{"compound": "Ca4PSn", "space_group": "P4/mmm, No. 123", "method": "PET-MAD-S 1.6 (machine-learned potential)", "elastic stiffness constant C44 [GPa]": 11.31, "ν_VRH": 0.284, "longitudinal wave velocity of the polycrystalline aggregate [km s⁻¹]": 4.669, "polycrystalline shear wave velocity [km s⁻¹]": 2.565, "Debye temperature from elastic wave velocities [K]": 270.8}
{"compound": "CdMgSe4Zn2", "space_group": "R3m, No. 160", "method": "MACE-MPA-0 (machine-learned potential)", "elastic stiffness constant C44 [GPa]": 15.67, "ν_VRH": 0.328, "longitudinal wave velocity of the polycrystalline aggregate [km s⁻¹]": 3.954, "polycrystalline shear wave velocity [km s⁻¹]": 2.000, "Debye temperature from elastic wave velocities [K]": 224.8}
{"compound": "MgScZr", "space_group": "I4mm, No. 107", "method": "PET-MAD-S 1.6 (machine-learned potential)", "elastic stiffness constant C44 [GPa]": 49.77, "ν_VRH": 0.305, "longitudinal wave velocity of the polycrystalline aggregate [km s⁻¹]": 4.822, "polycrystalline shear wave velocity [km s⁻¹]": 2.554, "Debye temperature from elastic wave velocities [K]": 296.6}
{"compound": "La3Zn2Ga", "space_group": "P4/mmm", "method": "PET-OMat-S (machine-learned potential)", "elastic stiffness constant C44 [GPa]": 32.13, "ν_VRH": 0.289, "longitudinal wave velocity of the polycrystalline aggregate [km s⁻¹]": 3.454, "polycrystalline shear wave velocity [km s⁻¹]": 1.881, "Debye temperature from elastic wave velocities [K]": 208.9}
{"compound": "HgCdSTe", "space_group": "R3m", "method": "PET-OMAD-S (machine-learned potential)", "elastic stiffness constant C44 [GPa]": 9.24, "ν_VRH": 0.376, "longitudinal wave velocity of the polycrystalline aggregate [km s⁻¹]": 3.066, "polycrystalline shear wave velocity [km s⁻¹]": 1.367, "Debye temperature from elastic wave velocities [K]": 148.4}
{"compound": "CuMo2Ti", "space_group": "F-43m, No. 216", "method": "DFT-PBEsol", "elastic stiffness constant C44 [GPa]": 66.63, "free-carrier plasma energy averaged over all directions [eV]": 4.709, "ρ_0λ averaged over transport directions [10⁻¹⁶ Ω m²]": 7.089, "ν_VRH": 0.410, "longitudinal wave velocity of the polycrystalline aggregate [km s⁻¹]": 5.465, "polycrystalline shear wave velocity [km s⁻¹]": 2.136}
{"compound": "Al4Bi3Sb", "space_group": "P-43m, No. 215", "method": "HSE12s", "elastic stiffness constant C44 [GPa]": 37.03, "ν_VRH": 0.252, "longitudinal wave velocity of the polycrystalline aggregate [km s⁻¹]": 3.928, "polycrystalline shear wave velocity [km s⁻¹]": 2.263, "Debye temperature from elastic wave velocities [K]": 237.5}
{"compound": "CsInO2", "space_group": "R3m, No. 160", "method": "PET-OMAD-S+D3(BJ) (machine-learned potential)", "elastic stiffness constant C44 [GPa]": 18.91, "ν_VRH": 0.318, "longitudinal wave velocity of the polycrystalline aggregate [km s⁻¹]": 4.565, "polycrystalline shear wave velocity [km s⁻¹]": 2.357, "Debye temperature from elastic wave velocities [K]": 309.8}
{"compound": "TiPdZnAl", "space_group": "F-43m", "method": "DFT-PBEsol", "elastic stiffness constant C44 [GPa]": 88.12, "free-carrier plasma energy averaged over all directions [eV]": 4.304, "ρ_0λ averaged over transport directions [10⁻¹⁶ Ω m²]": 12.65, "ν_VRH": 0.373}
{"compound": "AlSn2Y", "space_group": "I4/mmm, No. 139", "method": "PET-OMat-S (machine-learned potential)", "elastic stiffness constant C44 [GPa]": 23.71, "ν_VRH": 0.285, "longitudinal wave velocity of the polycrystalline aggregate [km s⁻¹]": 3.927, "polycrystalline shear wave velocity [km s⁻¹]": 2.154, "Debye temperature from elastic wave velocities [K]": 248.4}
{"compound": "AsMg4P2Rb", "space_group": "P4/mmm, No. 123", "method": "PET-OMat-S (machine-learned potential)", "elastic stiffness constant C44 [GPa]": 4.90, "ν_VRH": 0.268}
{"compound": "ZrSiS", "space_group": "P4/nmm", "method": "DFT-PBEsol", "elastic stiffness constant C44 [GPa]": 90.29, "ν_VRH": 0.230, "longitudinal wave velocity of the polycrystalline aggregate [km s⁻¹]": 7.184, "polycrystalline shear wave velocity [km s⁻¹]": 4.255, "Debye temperature from elastic wave velocities [K]": 549.9}
{"compound": "MgPtPdSi", "space_group": "F-43m", "method": "DFT-HSE06", "elastic stiffness constant C44 [GPa]": 35.06, "ν_VRH": 0.418, "longitudinal wave velocity of the polycrystalline aggregate [km s⁻¹]": 4.415, "polycrystalline shear wave velocity [km s⁻¹]": 1.657, "Debye temperature from elastic wave velocities [K]": 230.0}
{"compound": "MgZn2SSe2", "space_group": "I-4m2", "method": "PET-OMAD-S (machine-learned potential)", "elastic stiffness constant C44 [GPa]": 27.46, "ν_VRH": 0.334, "longitudinal wave velocity of the polycrystalline aggregate [km s⁻¹]": 4.588, "polycrystalline shear wave velocity [km s⁻¹]": 2.293, "Debye temperature from elastic wave velocities [K]": 271.6}
{"compound": "AuMgPtSc", "space_group": "F-43m, No. 216", "method": "DFT-PBEsol", "elastic stiffness constant C44 [GPa]": 59.43, "free-carrier plasma energy averaged over all directions [eV]": 6.918, "ρ_0λ averaged over transport directions [10⁻¹⁶ Ω m²]": 8.502, "ν_VRH": 0.355, "longitudinal wave velocity of the polycrystalline aggregate [km s⁻¹]": 3.982, "polycrystalline shear wave velocity [km s⁻¹]": 1.887}
{"compound": "Ti3CN2", "space_group": "I4/mmm", "method": "PET-OMAD-S (machine-learned potential)", "elastic stiffness constant C44 [GPa]": 152.0, "ν_VRH": 0.228, "longitudinal wave velocity of the polycrystalline aggregate [km s⁻¹]": 9.691, "polycrystalline shear wave velocity [km s⁻¹]": 5.750, "Debye temperature from elastic wave velocities [K]": 896.3}
{"compound": "TiSi2S6", "space_group": "P-31m", "method": "HISS", "elastic stiffness constant C44 [GPa]": 82.25, "ν_VRH": 0.252, "longitudinal wave velocity of the polycrystalline aggregate [km s⁻¹]": 8.251, "polycrystalline shear wave velocity [km s⁻¹]": 4.754, "Debye temperature from elastic wave velocities [K]": 613.0}
{"compound": "KMg4PAs2", "space_group": "P4/mmm", "method": "PET-MAD-S 1.6+D3(BJ) (machine-learned potential)", "elastic stiffness constant C44 [GPa]": 5.92, "ν_VRH": 0.259}
{"compound": "Ba4Se3Te", "space_group": "R-3m, No. 166", "method": "SevenNet-l3i5 (machine-learned potential)", "elastic stiffness constant C44 [GPa]": 18.01, "ν_VRH": 0.307, "longitudinal wave velocity of the polycrystalline aggregate [km s⁻¹]": 3.221, "polycrystalline shear wave velocity [km s⁻¹]": 1.700, "Debye temperature from elastic wave velocities [K]": 167.0}
{"compound": "Ga2In2NSb3", "space_group": "P3m1, No. 156", "method": "PET-OMAD-S (machine-learned potential)", "elastic stiffness constant C44 [GPa]": 18.50, "ν_VRH": 0.335, "empirical Vickers hardness estimate [GPa]": 2.999, "longitudinal wave velocity of the polycrystalline aggregate [km s⁻¹]": 3.683, "polycrystalline shear wave velocity [km s⁻¹]": 1.835, "Debye temperature from elastic wave velocities [K]": 206.0}
{"compound": "GaIn3Se4", "space_group": "R3m, No. 160", "method": "MACE-MPA-0+D3(BJ) (machine-learned potential)", "elastic stiffness constant C44 [GPa]": 9.28, "ν_VRH": 0.261}
{"compound": "K2SnH6", "space_group": "Fm-3m", "method": "DFT-PBEsol", "elastic stiffness constant C44 [GPa]": 9.96, "ν_VRH": 0.272, "longitudinal wave velocity of the polycrystalline aggregate [km s⁻¹]": 3.297, "polycrystalline shear wave velocity [km s⁻¹]": 1.845, "Debye temperature from elastic wave velocities [K]": 250.4}
{"compound": "GaGe2Sb", "space_group": "I-42d, No. 122", "method": "DFT-HSE06", "elastic stiffness constant C44 [GPa]": 49.86, "ν_VRH": 0.216, "empirical Vickers hardness estimate [GPa]": 6.108, "longitudinal wave velocity of the polycrystalline aggregate [km s⁻¹]": 4.571, "polycrystalline shear wave velocity [km s⁻¹]": 2.751, "Debye temperature from elastic wave velocities [K]": 305.1}
{"compound": "MgRu2W", "space_group": "P4/mmm, No. 123", "method": "PET-OMat-S (machine-learned potential)", "elastic stiffness constant C44 [GPa]": 88.17, "ν_VRH": 0.258, "longitudinal wave velocity of the polycrystalline aggregate [km s⁻¹]": 5.179, "polycrystalline shear wave velocity [km s⁻¹]": 2.960, "Debye temperature from elastic wave velocities [K]": 395.3}
{"compound": "Na2SnF6", "space_group": "P-31m", "method": "PET-MAD-S 1.6 (machine-learned potential)", "elastic stiffness constant C44 [GPa]": 40.94, "ν_VRH": 0.283, "longitudinal wave velocity of the polycrystalline aggregate [km s⁻¹]": 4.641, "polycrystalline shear wave velocity [km s⁻¹]": 2.552, "Debye temperature from elastic wave velocities [K]": 356.8}
{"compound": "HgMg3Se4", "space_group": "P-43m, No. 215", "method": "DFT-PBEsol", "elastic stiffness constant C44 [GPa]": 21.44, "ν_VRH": 0.362, "longitudinal wave velocity of the polycrystalline aggregate [km s⁻¹]": 3.847, "polycrystalline shear wave velocity [km s⁻¹]": 1.788, "Debye temperature from elastic wave velocities [K]": 200.4}
{"compound": "F2O3Sr2Ti", "space_group": "P4/nmm, No. 129", "method": "SevenNet-l3i5 (machine-learned potential)", "elastic stiffness constant C44 [GPa]": 28.37, "ν_VRH": 0.327, "longitudinal wave velocity of the polycrystalline aggregate [km s⁻¹]": 5.553, "polycrystalline shear wave velocity [km s⁻¹]": 2.816, "Debye temperature from elastic wave velocities [K]": 385.3}
{"compound": "AlC2MoTi2", "space_group": "P6_3mc, No. 186", "method": "PET-OMat-S (machine-learned potential)", "elastic stiffness constant C44 [GPa]": 134.6, "ν_VRH": 0.215, "longitudinal wave velocity of the polycrystalline aggregate [km s⁻¹]": 8.027, "polycrystalline shear wave velocity [km s⁻¹]": 4.837, "Debye temperature from elastic wave velocities [K]": 686.4}
{"compound": "Ca2H4Pd", "space_group": "I4/mmm, No. 139", "method": "PET-MAD-S 1.6 (machine-learned potential)", "elastic stiffness constant C44 [GPa]": 23.14, "ν_VRH": 0.239, "longitudinal wave velocity of the polycrystalline aggregate [km s⁻¹]": 4.853, "polycrystalline shear wave velocity [km s⁻¹]": 2.843, "Debye temperature from elastic wave velocities [K]": 405.7}
{"compound": "LaNiRuGe2", "space_group": "I-4m2", "method": "MACE-MPA-0 (machine-learned potential)", "elastic stiffness constant C44 [GPa]": 57.43, "ν_VRH": 0.287, "longitudinal wave velocity of the polycrystalline aggregate [km s⁻¹]": 4.260, "polycrystalline shear wave velocity [km s⁻¹]": 2.330, "Debye temperature from elastic wave velocities [K]": 293.3}
{"compound": "AgNaTe", "space_group": "P4/nmm, No. 129", "method": "PET-OMAD-S (machine-learned potential)", "elastic stiffness constant C44 [GPa]": 10.53, "ν_VRH": 0.324, "longitudinal wave velocity of the polycrystalline aggregate [km s⁻¹]": 2.815, "polycrystalline shear wave velocity [km s⁻¹]": 1.435, "Debye temperature from elastic wave velocities [K]": 164.0}
{"compound": "In5LaRu", "space_group": "P4/mmm, No. 123", "method": "PET-MAD-S 1.6 (machine-learned potential)", "elastic stiffness constant C44 [GPa]": 45.54, "ν_VRH": 0.233, "longitudinal wave velocity of the polycrystalline aggregate [km s⁻¹]": 3.929, "polycrystalline shear wave velocity [km s⁻¹]": 2.319, "Debye temperature from elastic wave velocities [K]": 265.6}